## monoclinic Ru₃TiB₂ (P2₁/m)
DFT (r2SCAN) results
formation enthalpy: -0.46 eV/atom

## monoclinic MoZr₃N₅ (C2/m)
DFT (r2SCAN) results
formation enthalpy: -1.50 eV/atom